Q: What does GGA-PBEsol give for rhombohedral CuAlO2 (R-3m, #166)?
A: The enthalpy of formation is -1.83 eV atom⁻¹.

Q: What does DFT-LDA give for tetragonal BaPbZr2O6 (P4/mmm, #123) (remark: doubtful)?
A: The enthalpy of formation is -3.24 eV atom⁻¹.